DFT results

Within MACE-MPA-0+D3(BJ) (machine-learned potential), Zn substituting for Ga (site 1 of 5) in Ga5AlN5As [P3m1] (1 in 20) is found to have a substitution energy of 0.87 eV.